At the DFT-r2SCAN level, As at the Se position in 2H-tungsten(IV) selenide in No. 194 (1 out of 16) (remark: doubtful: it includes the strain energy of another functional's geometry) shows a ΔE_sub of 1.6 eV. At the optB88-vdW level, the (1 0 0) surface plane of ordered TiSi1.5Ge0.5 in No. 5 (4.2 Å thick) (remark: doubtful: it includes the strain energy of another functional's geometry) shows a surface formation energy of 1.5 J/m^2. According to DFT-r2SCAN, F at the O position (next to 2 Ru) in Ba2HfRuO6 in No. 123 (8.33% F-doped) (remark: not the ground state; doubtful) has a spin polarization near the Fermi level of -50.50 %, a total spin magnetic moment of the cell of 3.775 μB and a maximum site-projected spin moment of 1.403 μB. According to DFT-PBE, the (1 0 0) surface plane of BaCuRuAs2 in No. 119 (4.1 Å thick) has a mean NN distance of 2.519 Å, a z_max − z_min of the slab's atomic positions of 3.968 Å and a minimum atomic pair distance r_min of 2.327 Å. At the MACE-MPA-0 (machine-learned potential) level, neutral antisite Si on the Ge sublattice in GeSi2O6 in No. 5 (36-atom supercell, elemental reference states) shows an energy of formation of -3.6 eV. According to DFT-PBEsol, the (0 1 0) surface plane of TiNb2CN2 in No. 44 (8.7 Å thick) has a WF of 3.1 eV. At the DFT-PBEsol level, substitutional P in carbon in No. 166 (3.12% P-doped, under +0.5% (111) epitaxial strain) shows an a-axis lattice constant of 2.528 Å, a unit-cell edge length c of 6.275 Å, an average bond length at the dopant site (4 nearest neighbors) of 1.713 Å and a ΔV_atom/V_atom of 2.087 %. According to DFT-PBEsol, the (1 1 0) surface plane of Fe3NiB2 in No. 42 (7.2 Å thick) has a surface formation energy of 2.9 J/m^2. According to MEAM (force field), the (1 1 0) surface plane of CoCu2 in No. 139 (3.5 Å thick) has a surface formation energy of 1.5 J/m^2. According to HSEsol, the (0 1 0) surface plane of ordered Sc0.8Al0.2N in No. 71 (4.4 Å thick) has a calculated band-gap energy of 1.8 eV. According to DFT-PBE, CuTi2S4 in No. 141 (remark: doubtful) has an average DOS within approximately ±0.4 eV of the Fermi level of 0.461 states/eV per atom. At the DFT-PBE level, the (010) surface of Mg2SnO4 in Pbam (14.7 Å film) shows an electron affinity (EA) of 3.6 eV.